Simulation summary

r2SCAN+D3(BJ) run on AgNCO in P21/m, sheet, 1 layer finished: electron affinity = 4.07 eV
EAM (force field) run on Co3PdNi2 in P-6m2, hexagonal finished: shear modulus (Hill average) = 59.48 GPa, Young's modulus (Hill average) = 159.7 GPa, elastic constant C11 = 261.2 GPa, elastic constant C12 = 148.3 GPa, elastic constant C13 = 107.0 GPa, elastic constant C33 = 275.0 GPa
r²SCAN run on Cs2Ag2ZrS3Se in P1, triclinic, Zr_Ag× defect (site 2 of 2), 36-atom simulation cell finished: mean outward shift of the defect site's first shell of neighbours = -0.078 Å, largest shift of a host atom = 0.139 Å
PBEsol run on BaCoSe2O8 in R-3 finished: largest spin moment on one atom = 2.539 μB
PBEsol run on NbCoB2 (010) in Pnma, orthorhombic, 4.7 Å slab finished: density of states within about 0.2 eV of the Fermi level = 0.836 states/eV per atom
PBEsol run on BaSrCu in P1, triclinic, Fe_Cu defect (site 2 of 2), on 1 of 12 sublattice sites finished: lattice constant a = 4.304 Å, lattice constant b = 7.442 Å, lattice constant c = 8.056 Å, mean distance from the doped site to its 2 nearest neighbours = 2.374 Å, change in volume per atom = -0.084 %
LAK run on Sr5CaSn10 in Amm2, orthorhombic (remark: doubtful: it includes the strain energy of another functional's geometry) finished: energy of mixing from Sr3Sn5 and Ca3Sn5 in the Cmcm structure = 2.061 meV/atom
HISS run on NiIn6Bi2 (10-10) in P-62m, hexagonal, 20.6 Å slab finished: work function = 4.27 eV